initially clean buckled-dimer Si(100)-p(2×2) with 13.5 F atoms added per nm², one impact of a neutral 35 eV Ar atom, incident along the normal, aimed at a point 0.1 Å from the highest Si atom, on a line that passes 1.30 Å from F 0.8 Å above the top and 1.50 Å from F 0.6 Å above the top, slab at 0 K | PBEsol on r²SCAN geometries (remark: not checked against measurements; one trajectory, not a mean) | net energy change of the relaxed slab plus any departed species at rest, relative to the pristine slab and the free projectile 2.22 eV